| Crystal | Symmetry | Theory | Mean Bader basin volume V_Bader of Rb [Å3] | Mean Bader basin volume V_Bader of P [Å3] | Mean Bader basin volume V_Bader of O [Å3] |
|---|---|---|---|---|---|
| Rb5P3O10 | C2/c | r2SCAN | 26.6 | 3.0 | 18.1 |